Within r2SCAN meta-GGA, Pr3Au5In in Amm2, orthorhombic is found to have a rigidity modulus of 25 GPa and a Young's modulus of 69 GPa. Within r2SCAN+rVV10, SrSn2As2 in R-3m, rhombohedral is found to have a rigidity modulus of 35 GPa and a Young's modulus of 85 GPa.